{"compound": "Zr5P2Se4", "space_group": "C2/m", "system": "Hf on the Zr site (Hf_Zr) (site 1 of 3), 1 out of 15", "method": "HSE06+D3(BJ)", "energy of substitution [eV]": 0.54}
{"compound": "Ge3Si", "space_group": "P21/m", "system": "As substituting for Ge (site 4 of 6), 1 in 24", "method": "DFT-HSE06", "remark": "doubtful: it includes the strain energy of another functional's geometry", "energy of substitution [eV]": 0.63}
{"compound": "Ti4TaAl5", "space_group": "P4/mmm", "system": "Pb substituting for Al (site 2 of 3), 1 in 20", "method": "DFT-r2SCAN", "energy of substitution [eV]": 1.74}
{"compound": "NiAs-type AlAs", "space_group": "P63/mmc", "system": "O substituting for As, 1 in 18", "method": "DFT-HSE06", "energy of substitution [eV]": -2.77}